Simulation summary

Calculations on LuAsTe (space group P4/nmm, No. 129) with DFT-PBE yield a ρ of 8.64 g/cm³, an energy above the convex hull of competing phases of 26 meV/atom, a cohesive energy of 4.22 eV per atom and a DOS at EF of 0.36 per eV per atom.

Calculations on Cr2La2O3S2 (space group I4/mmm, No. 139) with DFT-r2SCAN yield a ρ of 5.55 g/cm³, an energy above the convex hull of competing phases of 70 meV/atom, a cohesive energy of 5.77 eV per atom and a DOS at EF of 0.05 per eV per atom.

With r²SCAN+rVV10, we obtain for AgCs2SbCl6 double perovskite a ρ of 3.93 g/cm³, an energy above the convex hull of competing phases of -14 meV/atom and a cohesive energy of 3.13 eV per atom.

Calculations on Na4Si5N8 (space group Pba2, No. 32) with DFT-r2SCAN yield a ρ of 3.10 g/cm³, an energy above the convex hull of competing phases of 52 meV/atom and a cohesive energy of 4.91 eV per atom.

Calculations on Cu3ScSe3 (space group P-31m) with DFT-r2SCAN yield a ρ of 6.09 g/cm³, an energy above the convex hull of competing phases of 27 meV/atom and a cohesive energy of 4.11 eV per atom. In the lab, Cu3ScSe3 (trigonal, P-3) shows a density of 6.5 g/cm³ (X-ray).

Calculations on NaBF4 (space group P21/m, No. 11) with DFT-r2SCAN yield a ρ of 2.64 g/cm³ and a cohesive energy of 4.95 eV per atom. When NaBF4 (orthorhombic, Cmcm) is measured, the density is 2.47 g/cm³.

Calculations on SnAgF8 (space group C2/c, No. 15) with DFT-r2SCAN yield a ρ of 4.52 g/cm³, an energy above the convex hull of competing phases of 47 meV/atom and a cohesive energy of 3.05 eV per atom.

With r²SCAN+rVV10, we obtain for CuTlS (space group Pnma, No. 62) a ρ of 7.95 g/cm³, an energy above the convex hull of competing phases of -19 meV/atom and a cohesive energy of 3.54 eV per atom.

With DFT-r2SCAN, we obtain for SnVTi (space group P-3m1, No. 164) (non-spin-polarized) a ρ of 7.11 g/cm³, a cohesive energy of 4.33 eV per atom and a DOS at EF of 1.166 per eV per atom.

With r²SCAN+rVV10, we obtain for Sb (space group Cmce) a ρ of 6.33 g/cm³, an energy above the convex hull of competing phases of 39 meV/atom, a cohesive energy of 2.76 eV per atom and a DOS at EF of 0.09 per eV per atom. Experiment gives Sb (R-3m) a cohesive energy of 264 kJ/mol (0 K). Experiment gives Sb (rhombic) a density of 6.62 g/cm³.

With DFT-r2SCAN, we obtain for RuMnCa2Ge2 (space group P4/nmm, No. 129) a ρ of 5.01 g/cm³, an energy above the convex hull of competing phases of 2 meV/atom, a cohesive energy of 4.18 eV per atom and a DOS at EF of 0.23 per eV per atom.

Calculations on V2CrO5 (space group Cmc21, No. 36) with r²SCAN+U yield a ρ of 4.41 g/cm³.